r2SCAN meta-GGA run on ZnO (space group P63mc) with 1.39% Tl occupancy of the Zn sites (5.9×10²⁰ Tl atoms per cm³), ordered neutral dopants, r2SCAN lattice parameters of the pristine host, site symmetry 3m (remark: not checked against measurements) finished: mean nearest-neighbor distance of Tl = 2.237 Å, shortest nearest-neighbor distance of Tl = 2.231 Å, longest nearest-neighbor distance of Tl = 2.254 Å, displacement of Tl from the lattice site = 0.03 Å, magnetic moment per dopant = 0.77 μB, mean nearest-neighbor distance of the replaced atom in the undoped host = 1.973 Å